Computed values

Within r2SCAN, Ga₂NAs [P3m1] is found to have a V/N of 16.7 A^3/atom.
Within SevenNet-0+D3(BJ) (machine-learned potential), ordered Cd₁.₅Hg₀.₅BeTe₃ [P3m1] is found to have a Voigt–Reuss–Hill shear modulus of 10.57 GPa, an E_VRH of 29.48 GPa, a single-crystal elastic constant C11 of 59.90 GPa, a single-crystal elastic constant C12 of 36.93 GPa, a single-crystal elastic constant C13 of 36.41 GPa and a single-crystal elastic constant C33 of 86.95 GPa.